First-principles data

Task: estimate the rev-vdW-DF2 result for a freestanding sheet of Hf4ZrSe10 in C2/m (2-layer stack).
Answer: ionization potential 5.67 eV

Task: estimate the r²SCAN+rVV10 result for a (100) slab of BeAg2SnSe4 in I-4 (d_slab = 8.8 Å).
Answer: ionization potential 5.12 eV

Q: What does DFT-LDA give for a freestanding sheet of Pt2S3Se in P21/m (2-layer stack)?
A: The ionization potential is 5.67 eV.

Task: estimate the SOGGA result for a (10-10) slab of Pb5SnS4Se2 in P-3m1 (d_slab = 10.9 Å).
Answer: ionization potential 4.66 eV

Task: estimate the HSE06 hybrid DFT result for a (010) slab of Ca2LaTaO6 in C2/m (d_slab = 5.9 Å).
Answer: ionization potential 5.96 eV

Q: What does PBEsol+D3 give for a (100) slab of InGa2As2Sb in Imm2 (d_slab = 4.2 Å)?
A: The ionization potential is 4.95 eV.

Task: estimate the HSE06 hybrid DFT result for a (010) slab of Ag2SiTe3 in P21/c (d_slab = 7.3 Å).
Answer: ionization potential 5.42 eV

Task: estimate the LAK result for the (101) surface of Rb2PdI6 in I4/m (12.7 Å film).
Answer: ionization potential 5.78 eV

Task: estimate the r2SCAN meta-GGA result for the (10-10) surface of Sr3P2 in P-3m1 (13.2 Å film).
Answer: ionization potential 3.34 eV

Q: What does DFT-LDA give for a (100) slab of germanium (Ge) in P42/mnm (11.2 Å layer with hydrogen surface passivation)?
A: The ionization potential is 5.11 eV.

Task: estimate the r2SCAN meta-GGA result for a (001) slab of BaAgInP2 in C2/m (d_slab = 9.1 Å).
Answer: ionization potential 3.03 eV

Task: estimate the TPSS result for a (10-11) slab of Ba2SeH2 in P-3m1 (d_slab = 17.3 Å).
Answer: ionization potential 2.92 eV

Task: estimate the HSEsol result for a (10-10) slab of Cd3SSe2 in P63mc (d_slab = 3.7 Å).
Answer: ionization potential 6.18 eV

Q: What does HSE06 hybrid DFT give for a (010) slab of Cd3ZnS2Se2 in Amm2 (d_slab = 10.5 Å)?
A: The ionization potential is 5.59 eV.

Task: estimate the TM result for a (010) slab of Cd4HgSeTe4 in Cm (d_slab = 9.1 Å).
Answer: ionization potential 5.31 eV

Q: What does r2SCAN meta-GGA give for neutral Bi on the Sb site (Bi(Sb)) in a sheet of BiSbTe3 (supercell of 20 atoms)?
A: The ionization potential is 5.39 eV.